LAK run on La₂AlRuO₆ (lanthanum aluminum ruthenium oxide) in #123 finished: density of states within about 0.2 eV of the Fermi level = 0.397 states/eV per atom
rev-vdW-DF2 run on BiTaSe₄ (bismuth tantalum selenide) in #187, (0001)-plane biaxial strain: +3% finished: density of states within about 0.2 eV of the Fermi level = 0.842 states/eV per atom
DFT (PBEsol) run on SrLaFe₂O₆ (strontium lanthanum iron oxide) in #123, ferromagnetic configuration finished: density of states within about 0.2 eV of the Fermi level = 0.311 states/eV per atom, spin polarisation near the Fermi level = -48.30 %, largest spin moment on one atom = 2.675 μB
DFT-LDA run on FeNiB (iron nickel boride) in #46, -2.4% uniaxial strain parallel to [010] finished: density of states within about 0.2 eV of the Fermi level = 0.785 states/eV per atom, spin polarisation near the Fermi level = -39.35 %, largest spin moment on one atom = 1.992 μB
r2SCAN meta-GGA run on W₆PtAl intermetallic in #200, (001)-plane biaxial strain: +1.5% finished: density of states within about 0.2 eV of the Fermi level = 0.411 states/eV per atom
DFT (PBE) run on RbSbP₂ in #227, at the lattice parameters of CsSbP₂ finished: density of states within about 0.2 eV of the Fermi level = 0.964 states/eV per atom
PW91 run on ordered Hf₀.₅Zr₀.₅N in #166, biaxially strained by -2.25% in the (0001) plane, cell otherwise fixed finished: density of states within about 0.2 eV of the Fermi level = 0.297 states/eV per atom, mean Fermi velocity = 8.661 10⁵ m/s, energy relative to the unstrained cell = 24.66 meV/atom, mean in-plane stress, positive in tension = -15.30 GPa
DFT (PBEsol) run on YPb₃ intermetallic in #221 finished: density of states within about 0.2 eV of the Fermi level = 0.532 states/eV per atom
DFT (PBE) run on titanium aluminide in #187, at 4 gigapascals finished: density of states within about 0.2 eV of the Fermi level = 1.198 states/eV per atom, mean Fermi velocity = 3.019 10⁵ m/s
DFT (PBE) run on Au4NiIn2Sn in Pmm2 (remark: doubtful: the k-mesh, or the interpolation on it, may be too coarse) finished: density of states within about 0.2 eV of the Fermi level = 0.447 states/eV per atom
DFT (PBEsol) run on TmSb in Fm-3m finished: density of states within about 0.2 eV of the Fermi level = 4.741 states/eV per atom, mean Fermi velocity = 0.844 10⁵ m/s, spin polarisation near the Fermi level = -88.19 %, largest spin moment on one atom = 1.442 μB
DFT-LDA run on TiCr₃O₆ (titanium chromium oxide) in #146 finished: density of states within about 0.2 eV of the Fermi level = 0.418 states/eV per atom, spin polarisation near the Fermi level = -91.24 %, largest spin moment on one atom = 2.950 μB
revPBE run on Heusler MnRh2Sn in Fm-3m finished: density of states within about 0.2 eV of the Fermi level = 0.458 states/eV per atom, mean Fermi velocity = 4.377 10⁵ m/s, spin polarisation near the Fermi level = 18.49 %, largest spin moment on one atom = 4.000 μB
r2SCAN meta-GGA run on cubic perovskite lanthanum ferrite, at 7.5 gigapascals finished: density of states within about 0.2 eV of the Fermi level = 0.322 states/eV per atom, spin polarisation near the Fermi level = -42.39 %
r2SCAN+D3(BJ) run on AgWO₃ (silver tungsten oxide) in #221 finished: density of states within about 0.2 eV of the Fermi level = 0.220 states/eV per atom
DFT-LDA run on tetrataenite (FeNi), biaxially strained by +2% in the (001) plane, cell otherwise fixed finished: density of states within about 0.2 eV of the Fermi level = 0.685 states/eV per atom, mean Fermi velocity = 4.147 10⁵ m/s, spin polarisation near the Fermi level = -39.50 %, largest spin moment on one atom = 2.530 μB; vs measured: unstrained Fe0.5Ni0.5 (alloy, Fm-3m): ordered moment = 2.6 μB (for Fe, neutron diffraction and magnetometry)